With DFT-PBEsol, we obtain for the (010) surface plane of Hg3S2Te in Cc, monoclinic (19.4 Å film) an electron affinity (EA) of 5.05 eV. With WC, we obtain for the (101) surface of Lu2MoO6 in I-42m (11.6 Å film) (remark: doubtful: it includes the strain energy of another functional's geometry) a surface energy σ of 0.92 J m⁻². With GAM, we obtain for a neutral As vacancy in a sheet of Sb2AsS2 (30-atom cell) an electron work function of 3.85 eV. Calculations on a Co atom occupying a Fe lattice site in calcite-type FeBO3 (1 in 8) with DFT-r2SCAN yield a total magnetization of the cell of 0.998 Bohr magnetons and a maximum site-projected spin moment of 4.105 Bohr magnetons. With DFT-r2SCAN, we obtain for ordered YSc1.5Al0.5N3 in Pm, monoclinic an a of 5.620 angstrom, a unit cell dimension b of 3.232 angstrom and a cell length c of 7.908 angstrom. With SOGGA, we obtain for Pb substituting for Ge in Ba2GeSe4 in P21/m (1 in 4) (remark: doubtful: it includes the strain energy of another functional's geometry) a substitutional energy of 1.34 eV. With DFT-r2SCAN, we obtain for Ta7GeCo4 in Immm, orthorhombic (close pair) (remark: doubtful: the average over energy may be far from the value at the Fermi level itself, and can even change the other way) a DOS within ~0.4 eV of E_F of 0.818 states/eV per atom. Calculations on a neutral Hf vacancy (next to 8 Hf and 4 In) in Hf6InAl in P4/mmm (32-atom cell) with DFT-r2SCAN yield a DOS within ~0.4 eV of E_F of 0.856 states/eV per atom. Calculations on a Mo atom occupying a W lattice site in WH in P-3m1, trigonal (1 in 18) with DFT-r2SCAN yield a DOS within ~0.4 eV of E_F of 0.355 states/eV per atom. Calculations on a sheet of HfSSe in P21/m (2 layers) with HSEsol yield a calculated energy gap of 1.37 eV. Calculations on the (10-10) surface plane of MgSn5 in P-62m, hexagonal (14.8 Å film) with DFT-PBEsol yield a surface energy σ of 0.41 J m⁻². With SCAN+rVV10, we obtain for an As atom occupying a Ge lattice site (site 2 of 2) in Ba4Ge2O in P2_1/m, monoclinic (25% As) a DOS within ~0.4 eV of E_F of 0.375 states/eV per atom.